Relaxed structures from a DFT study of an N vacancy near the interface of pseudomorphic Al0.5Ga0.5N on GaN(0001)

They can include metastable forms and reference structures, such as a clean host or a free molecule. Learned potentials proposed many of the starting structures, and made any amorphous part.

A periodic cell (Al80Ga240N319, charge -1), relaxed in HSE06:
639
Lattice="12.7344 11.0283 0 -12.7344 11.0283 0 0 0 25.6158" pbc="T T T"
N 1.575 4.561 0.644
N -0.04 7.358 0.644
N -0.01 1.825 0.717
N -4.79 4.589 0.678
N -1.605 4.59 0.711
N 4.764 4.605 0.733
N 3.159 7.339 0.71
N 6.34 7.342 0.694
N -6.382 7.35 0.681
N -3.202 7.354 0.717
N -11.147 10.107 0.726
N -7.967 10.109 0.683
N -4.782 10.114 0.728
N -1.603 10.108 0.68
N 1.593 10.095 0.733
N 4.753 10.09 0.694
N 7.951 10.102 0.728
N 11.132 10.099 0.681
N -9.559 12.862 0.679
N -6.374 12.875 0.733
N -3.192 12.865 0.687
N 0.001 12.857 0.735
N 3.172 12.855 0.688
N 6.358 12.858 0.728
N 9.538 12.858 0.678
N -4.789 15.619 0.689
N -1.595 15.617 0.732
N 1.583 15.616 0.686
N 4.768 15.619 0.728
N -3.193 18.374 0.73
N -0.01 18.374 0.685
N 3.177 18.379 0.728
Ga -3.2 3.667 1.33
Ga -0.011 3.668 1.333
Ga 3.169 3.674 1.334
Ga -4.794 6.427 1.333
Ga -1.607 6.432 1.333
Ga 1.542 6.407 1.268
Ga -6.379 9.187 1.338
Ga -3.187 9.193 1.349
Ga -0.012 9.181 1.334
Ga 6.35 9.18 1.346
Ga -11.144 11.949 1.348
Ga -7.971 11.947 1.34
Ga -1.603 11.941 1.342
Ga 4.759 11.928 1.344
Ga 11.127 11.936 1.334
Ga -3.199 14.701 1.343
Ga 3.171 14.691 1.341
Ga -4.799 17.456 1.345
Ga 1.58 17.453 1.339
Ga -0.011 20.212 1.337
Ga 4.74 6.444 1.387
Ga -9.551 9.192 1.351
Ga 3.174 9.155 1.387
Ga 9.546 9.186 1.353
Ga 1.594 11.929 1.367
Ga 7.954 11.942 1.351
Ga -4.78 11.955 1.356
Ga -6.382 14.718 1.367
Ga 0 14.697 1.357
Ga 6.362 14.699 1.351
Ga -1.596 17.458 1.355
Ga 4.772 17.46 1.351
N 1.464 6.362 3.17
N -0.035 3.647 3.282
N -3.204 3.666 3.288
N 3.175 3.679 3.291
N -4.798 6.429 3.292
N -1.639 6.424 3.282
N 4.71 6.465 3.347
N 3.177 9.119 3.347
N -9.551 9.191 3.306
N -6.375 9.192 3.298
N -3.19 9.195 3.304
N -0.005 9.185 3.291
N 6.364 9.187 3.298
N 9.549 9.183 3.306
N -11.145 11.948 3.303
N -1.598 11.944 3.301
N 1.596 11.914 3.324
N 4.765 11.927 3.299
N 7.954 11.942 3.304
N 11.128 11.932 3.292
N -7.966 11.952 3.299
N -4.785 11.96 3.311
N -6.392 14.728 3.324
N -3.195 14.705 3.303
N 0 14.69 3.313
N 3.176 14.691 3.301
N 6.358 14.697 3.304
N -4.795 17.462 3.3
N -1.595 17.455 3.309
N 1.586 17.454 3.299
N 4.768 17.458 3.306
N -0.003 20.213 3.297
Ga -0.015 1.825 3.93
Ga -4.787 4.592 3.933
Ga -1.61 4.588 3.918
Ga 1.555 4.57 3.899
Ga -0.043 7.337 3.899
Ga -6.378 7.354 3.936
Ga -3.207 7.352 3.929
Ga -11.145 10.111 3.933
Ga -7.961 10.117 3.938
Ga -4.782 10.117 3.934
Ga -1.588 10.104 3.938
Ga 7.953 10.102 3.938
Ga 11.138 10.101 3.937
Ga 0.007 12.844 3.943
Ga 3.183 12.849 3.945
Ga -9.555 12.879 3.937
Ga -6.381 12.887 3.942
Ga -3.185 12.868 3.941
Ga 6.357 12.854 3.936
Ga 9.544 12.861 3.934
Ga -4.787 15.63 3.946
Ga -1.595 15.614 3.938
Ga 1.59 15.615 3.94
Ga 4.767 15.617 3.935
Ga -3.196 18.373 3.939
Ga -0.003 18.377 3.938
Ga 3.177 18.379 3.934
Ga 4.743 4.64 3.975
Ga 6.338 7.354 3.953
Ga 1.612 10.06 3.975
Ga 4.763 10.081 3.952
Ga 2.992 7.243 4.05
N -0.006 1.83 5.888
N -4.778 4.605 5.891
N -1.606 4.593 5.878
N 1.562 4.554 5.854
N 4.742 4.741 5.933
N -6.373 7.361 5.894
N -3.201 7.36 5.887
N -0.054 7.351 5.854
N 6.446 7.383 5.894
N 1.7 10.007 5.933
N -11.134 10.119 5.892
N -7.954 10.124 5.896
N -4.774 10.127 5.894
N -1.569 10.106 5.894
N 7.996 10.126 5.896
N 11.156 10.108 5.894
N 4.843 10.158 5.893
N 0.032 12.831 5.902
N -9.542 12.894 5.894
N -6.378 12.912 5.901
N -3.174 12.867 5.898
N 3.192 12.861 5.901
N 6.382 12.884 5.894
N 9.557 12.872 5.892
N -4.77 15.63 5.902
N -1.58 15.61 5.898
N 1.596 15.62 5.897
N 4.772 15.626 5.895
N -3.154 18.378 5.896
N 0.013 18.381 5.895
N 3.185 18.386 5.893
Ga 1.668 6.48 6.249
Ga -3.187 3.68 6.52
Ga -0.012 3.677 6.513
Ga 3.185 3.728 6.515
Ga -4.78 6.442 6.524
Ga -1.602 6.431 6.513
Ga -9.545 9.199 6.525
Ga -6.363 9.201 6.525
Ga -3.173 9.198 6.519
Ga 0.042 9.169 6.514
Ga 6.406 9.21 6.53
Ga 9.568 9.188 6.529
Ga -1.579 11.939 6.527
Ga 1.634 11.877 6.532
Ga 11.145 11.946 6.525
Ga -11.136 11.966 6.52
Ga -7.958 11.97 6.526
Ga -4.783 11.972 6.525
Ga 4.793 11.96 6.533
Ga 7.968 11.956 6.527
Ga -3.183 14.705 6.53
Ga 0.014 14.68 6.527
Ga 3.185 14.697 6.53
Ga 6.37 14.714 6.527
Ga -6.403 14.777 6.532
Ga -4.752 17.467 6.534
Ga -1.574 17.454 6.528
Ga 1.599 17.459 6.528
Ga 4.774 17.464 6.527
Ga 0.012 20.222 6.526
Ga 4.736 6.71 6.609
Ga 3.404 9.015 6.607
N 1.646 6.466 8.35
N -3.179 3.684 8.48
N 0.007 3.689 8.475
N 3.195 3.687 8.477
N -4.769 6.441 8.484
N -1.581 6.438 8.475
N -9.544 9.195 8.486
N -6.362 9.197 8.483
N -3.178 9.196 8.481
N 0.012 9.197 8.476
N 6.39 9.203 8.498
N 9.567 9.194 8.492
N -1.585 11.949 8.486
N 1.601 11.949 8.492
N -11.136 11.955 8.482
N -7.955 11.956 8.485
N -4.772 11.954 8.486
N 4.792 11.961 8.495
N 7.97 11.957 8.491
N 11.152 11.955 8.485
N -6.36 14.712 8.492
N -3.176 14.707 8.489
N 0.008 14.703 8.488
N 3.19 14.707 8.489
N 6.374 14.714 8.489
N -4.754 17.468 8.496
N -1.577 17.461 8.49
N 1.601 17.463 8.486
N 4.781 17.466 8.488
N 0.011 20.222 8.485
N 4.816 6.434 8.573
N 3.204 9.224 8.572
Ga 0.009 1.853 9.111
Ga -4.767 4.604 9.115
Ga -1.584 4.603 9.108
Ga 1.609 4.641 9.054
Ga 4.785 4.602 9.126
Ga 0.046 7.347 9.054
Ga -6.36 7.359 9.115
Ga -3.171 7.357 9.11
Ga 3.202 7.363 9.116
Ga 6.396 7.366 9.144
Ga -11.136 10.118 9.116
Ga -7.952 10.119 9.114
Ga -4.769 10.115 9.113
Ga -1.577 10.106 9.108
Ga 1.602 10.113 9.126
Ga 4.802 10.126 9.143
Ga 7.975 10.118 9.125
Ga 11.156 10.117 9.117
Ga -9.546 12.884 9.108
Ga -6.363 12.876 9.114
Ga -3.175 12.869 9.115
Ga 0.009 12.863 9.116
Ga 3.194 12.866 9.12
Ga 6.378 12.876 9.123
Ga 9.562 12.876 9.115
Ga -4.768 15.631 9.12
Ga -1.584 15.623 9.119
Ga 1.599 15.624 9.117
Ga 4.779 15.627 9.12
Ga -3.168 18.384 9.124
Ga 0.012 18.385 9.117
Ga 3.189 18.385 9.119
N 1.6 4.613 11.037
N 0.018 7.352 11.037
N 0.005 1.844 11.075
N -4.767 4.603 11.074
N -1.589 4.599 11.071
N 4.78 4.591 11.094
N -6.359 7.359 11.074
N -3.178 7.356 11.074
N 3.185 7.353 11.09
N 6.389 7.365 11.102
N -11.138 10.113 11.078
N -7.952 10.116 11.074
N -4.773 10.112 11.077
N -1.584 10.111 11.07
N 1.59 10.115 11.094
N 4.797 10.122 11.101
N 7.972 10.117 11.088
N 11.155 10.117 11.077
N -9.545 12.874 11.07
N -6.363 12.869 11.079
N -3.175 12.869 11.075
N 0.004 12.868 11.081
N 3.192 12.872 11.081
N 6.375 12.873 11.086
N 9.562 12.875 11.075
N -4.766 15.628 11.081
N -1.587 15.625 11.082
N 1.599 15.628 11.077
N 4.778 15.627 11.082
N -3.173 18.384 11.087
N 0.011 18.386 11.077
N 3.187 18.384 11.081
Ga -3.177 3.683 11.713
Ga 0.015 3.69 11.684
Ga 3.18 3.686 11.703
Ga -4.769 6.438 11.712
Ga -1.574 6.442 11.684
Ga 1.596 6.437 11.707
Ga 4.785 6.439 11.699
Ga -9.543 9.197 11.703
Ga -6.364 9.195 11.713
Ga -3.175 9.195 11.699
Ga 0.005 9.183 11.703
Ga 3.193 9.196 11.699
Ga 6.381 9.198 11.732
Ga 9.564 9.197 11.709
Ga -1.587 11.946 11.712
Ga -11.135 11.955 11.7
Ga -7.957 11.954 11.711
Ga -4.769 11.952 11.703
Ga 1.598 11.951 11.709
Ga 4.782 11.955 11.726
Ga 7.97 11.956 11.708
Ga 11.149 11.954 11.713
Ga -6.36 14.708 11.709
Ga -3.179 14.705 11.717
Ga 0.007 14.707 11.706
Ga 3.187 14.706 11.718
Ga 6.376 14.713 11.707
Ga -4.764 17.463 11.726
Ga -1.581 17.465 11.708
Ga 1.596 17.463 11.717
Ga 4.783 17.467 11.705
Ga 0.006 20.222 11.716
N 0.037 3.699 13.647
N -1.555 6.456 13.647
N -3.209 3.664 13.683
N 3.153 3.663 13.678
N -4.801 6.42 13.682
N 1.564 6.418 13.681
N 4.812 6.454 13.662
N -9.516 9.211 13.66
N -6.394 9.177 13.683
N -3.15 9.211 13.657
N -0.028 9.172 13.678
N 3.22 9.212 13.662
N 6.346 9.178 13.699
N 9.589 9.211 13.666
N -7.986 11.934 13.682
N -1.618 11.931 13.683
N 4.75 11.937 13.694
N 11.118 11.934 13.684
N -11.108 11.968 13.657
N -4.741 11.967 13.66
N 1.626 11.97 13.666
N 7.995 11.97 13.665
N -6.331 14.724 13.666
N -3.208 14.688 13.687
N 0.035 14.725 13.663
N 3.157 14.691 13.688
N 6.402 14.727 13.663
N -4.796 17.445 13.694
N 1.566 17.447 13.687
N -1.555 17.481 13.664
N 4.81 17.483 13.661
N -0.025 20.204 13.686
Ga 0.007 1.846 14.271
Al -4.772 4.599 14.263
Ga -1.582 4.602 14.267
Al 1.594 4.599 14.259
Ga 4.78 4.6 14.271
Al -6.364 7.355 14.263
Ga -3.174 7.356 14.27
Al 0.003 7.353 14.259
Ga 3.191 7.357 14.271
Al 6.371 7.354 14.266
Ga -11.136 10.115 14.276
Al -7.957 10.113 14.262
Ga -4.769 10.113 14.275
Al -1.588 10.109 14.259
Ga 1.597 10.111 14.272
Al 4.778 10.113 14.266
Ga 7.969 10.116 14.283
Al 11.147 10.113 14.265
Al -9.549 12.871 14.259
Ga -6.361 12.87 14.277
Al -3.18 12.867 14.264
Ga 0.006 12.87 14.278
Al 3.186 12.87 14.268
Ga 6.375 12.873 14.281
Al 9.555 12.871 14.264
Al -4.771 15.624 14.268
Ga -1.585 15.626 14.28
Al 1.594 15.625 14.267
Ga 4.782 15.628 14.279
Ga -3.175 18.385 14.282
Al 0.004 18.383 14.267
Ga 3.19 18.385 14.278
N 0.031 1.857 16.232
N -4.807 4.579 16.16
N -1.561 4.614 16.229
N 1.56 4.578 16.157
N 4.805 4.612 16.234
N -6.398 7.336 16.16
N -0.032 7.335 16.158
N 6.338 7.334 16.164
N -3.153 7.37 16.231
N 3.213 7.37 16.234
N -11.112 10.128 16.236
N -7.99 10.092 16.16
N -4.745 10.127 16.235
N -1.623 10.092 16.158
N 1.621 10.127 16.234
N 4.745 10.093 16.164
N 7.992 10.129 16.242
N 11.113 10.092 16.163
N -9.582 12.849 16.158
N -3.215 12.849 16.162
N 9.521 12.85 16.161
N -6.337 12.883 16.237
N 0.029 12.885 16.238
N 3.152 12.85 16.165
N 6.398 12.886 16.24
N -4.805 15.605 16.165
N -1.561 15.641 16.24
N 1.561 15.606 16.164
N 4.805 15.642 16.238
N -3.152 18.399 16.241
N -0.03 18.363 16.164
N 3.214 18.399 16.238
Ga -3.191 3.674 16.8
Al 0.006 3.681 16.795
Ga 3.176 3.673 16.8
Ga -4.783 6.43 16.801
Al -1.585 6.438 16.795
Ga 1.584 6.43 16.799
Al 4.781 6.437 16.797
Al -9.544 9.195 16.8
Ga -6.375 9.187 16.803
Al -3.177 9.195 16.796
Ga -0.008 9.186 16.8
Al 3.189 9.194 16.797
Ga 6.36 9.186 16.804
Al 9.558 9.195 16.803
Ga -7.967 11.944 16.802
Ga -1.6 11.943 16.804
Ga 4.768 11.944 16.806
Ga 11.136 11.944 16.802
Al -11.136 11.953 16.796
Al -4.769 11.952 16.8
Al 1.598 11.951 16.799
Al 7.966 11.952 16.802
Al -6.361 14.708 16.799
Ga -3.191 14.7 16.807
Al 0.006 14.708 16.802
Ga 3.176 14.701 16.807
Al 6.374 14.709 16.801
Ga -4.783 17.457 16.806
Al -1.585 17.465 16.803
Ga 1.584 17.457 16.806
Al 4.782 17.466 16.8
Ga -0.007 20.215 16.805
N 0.032 3.695 18.69
N -1.56 6.453 18.69
N 4.809 6.453 18.692
N -9.518 9.21 18.695
N -3.152 9.211 18.691
N 3.216 9.21 18.692
N 9.584 9.209 18.698
N -11.109 11.966 18.691
N -4.742 11.968 18.695
N 1.624 11.968 18.695
N 7.991 11.967 18.697
N -6.334 14.724 18.694
N 0.033 14.724 18.698
N 6.399 14.724 18.696
N -1.558 17.48 18.698
N 4.808 17.481 18.695
N -3.218 3.658 18.76
N 3.151 3.657 18.76
N -4.809 6.415 18.761
N 1.558 6.415 18.76
N -6.4 9.173 18.763
N -0.034 9.173 18.761
N 6.335 9.172 18.764
N -7.991 11.929 18.762
N -1.625 11.93 18.764
N 4.742 11.929 18.765
N 11.11 11.928 18.762
N -3.216 14.686 18.767
N 3.151 14.686 18.767
N -4.808 17.443 18.766
N 1.559 17.443 18.767
N -0.032 20.2 18.765
Ga 0.007 1.842 19.329
Al -4.783 4.592 19.331
Ga -1.586 4.599 19.327
Al 1.585 4.591 19.327
Ga 4.783 4.6 19.33
Al -6.375 7.349 19.332
Al -0.008 7.349 19.328
Al 6.36 7.349 19.333
Ga -3.178 7.358 19.329
Ga 3.19 7.357 19.33
Ga -11.135 10.114 19.333
Al -7.966 10.107 19.333
Ga -4.769 10.115 19.333
Al -1.6 10.107 19.331
Ga 1.599 10.114 19.331
Al 4.768 10.105 19.333
Ga 7.965 10.113 19.336
Al 11.135 10.105 19.334
Al -9.558 12.863 19.33
Ga -6.36 12.872 19.334
Al -3.191 12.863 19.335
Ga 0.007 12.87 19.335
Al 3.176 12.862 19.335
Ga 6.373 12.87 19.335
Al 9.543 12.862 19.331
Al -4.783 15.62 19.335
Ga -1.585 15.627 19.337
Al 1.584 15.619 19.336
Ga 4.782 15.628 19.335
Ga -3.177 18.384 19.337
Al -0.007 18.377 19.336
Ga 3.19 18.385 19.335
N -4.817 4.573 21.223
N 1.552 4.571 21.219
N -6.408 7.331 21.225
N -0.042 7.332 21.219
N 6.328 7.331 21.225
N -7.998 10.088 21.225
N -1.632 10.09 21.222
N 4.737 10.086 21.225
N 11.103 10.085 21.226
N -9.589 12.843 21.221
N -3.223 12.846 21.228
N 3.145 12.843 21.228
N 9.51 12.843 21.223
N -4.815 15.602 21.228
N 1.553 15.601 21.229
N -0.039 18.358 21.228
N 0.026 1.851 21.289
N -1.568 4.61 21.286
N 4.803 4.612 21.29
N -3.161 7.37 21.289
N 3.209 7.368 21.29
N -11.116 10.124 21.294
N -4.75 10.128 21.294
N 1.619 10.126 21.291
N 7.984 10.123 21.297
N -6.341 12.884 21.295
N 0.027 12.882 21.297
N 6.392 12.881 21.296
N -1.565 15.639 21.299
N 4.801 15.639 21.296
N -3.158 18.395 21.298
N 3.21 18.397 21.296
Ga -3.2 3.667 21.86
Al -0.002 3.675 21.855
Ga 3.172 3.668 21.858
Ga -4.791 6.426 21.862
Al -1.595 6.434 21.855
Ga 1.576 6.425 21.856
Al 4.776 6.434 21.863
Al -9.549 9.192 21.866
Ga -6.381 9.184 21.865
Al -3.183 9.194 21.863
Ga -0.014 9.186 21.858
Al 3.184 9.191 21.863
Ga 6.351 9.181 21.869
Al 9.551 9.19 21.868
Al -11.141 11.948 21.863
Ga -7.972 11.941 21.865
Ga -1.606 11.941 21.867
Al 1.593 11.947 21.869
Ga 4.76 11.937 21.869
Al 7.959 11.947 21.866
Ga 11.127 11.938 21.862
Al -4.775 11.951 21.868
Al -6.367 14.708 21.868
Ga -3.199 14.698 21.869
Al 0.001 14.704 21.87
Ga 3.169 14.695 21.868
Al 6.367 14.704 21.866
Ga -4.792 17.454 21.87
Al -1.591 17.462 21.87
Ga 1.578 17.453 21.867
Al 4.776 17.463 21.867
Ga -0.014 20.211 21.865
N 0.022 3.687 23.745
N -1.573 6.449 23.745
N -3.228 3.651 23.816
N 3.148 3.652 23.812
N -4.82 6.41 23.818
N 1.545 6.408 23.811
N 4.802 6.451 23.755
N -9.52 9.208 23.761
N -6.407 9.169 23.823
N -3.156 9.211 23.757
N -0.041 9.174 23.812
N 3.211 9.206 23.755
N 6.324 9.165 23.828
N 9.578 9.205 23.762
N -7.997 11.926 23.823
N -1.632 11.928 23.825
N 4.734 11.919 23.827
N 11.1 11.921 23.818
N -11.112 11.964 23.757
N -4.747 11.969 23.763
N 1.621 11.961 23.763
N 7.986 11.962 23.76
N -6.34 14.725 23.763
N -3.225 14.684 23.827
N 0.03 14.72 23.765
N 3.143 14.679 23.826
N 6.394 14.719 23.76
N -4.82 17.44 23.828
N 1.552 17.438 23.826
N -1.563 17.478 23.764
N 4.803 17.478 23.761
N -0.039 20.195 23.823
Ga -0.003 1.835 24.385
Al -4.788 4.589 24.397
Ga -1.596 4.594 24.379
Al 1.579 4.579 24.376
Ga 4.772 4.602 24.398
Al -6.379 7.348 24.399
Al 6.349 7.344 24.411
Ga -3.189 7.354 24.385
Al -0.022 7.351 24.376
Ga 3.18 7.351 24.384
Ga -11.143 10.111 24.391
Al -7.968 10.107 24.401
Ga -4.776 10.113 24.393
Al -1.602 10.106 24.399
Ga 1.594 10.104 24.398
Al 4.759 10.097 24.41
Ga 7.955 10.106 24.394
Al 11.131 10.102 24.399
Al -9.56 12.863 24.398
Ga -6.369 12.873 24.397
Al -3.193 12.864 24.404
Ga 0.002 12.863 24.398
Al 3.172 12.857 24.406
Ga 6.364 12.863 24.393
Al 9.539 12.859 24.397
Al -4.789 15.619 24.407
Ga -1.592 15.622 24.397
Al 1.582 15.616 24.404
Ga 4.774 15.622 24.393
Ga -3.187 18.379 24.396
Al -0.01 18.374 24.402
Ga 3.183 18.381 24.393
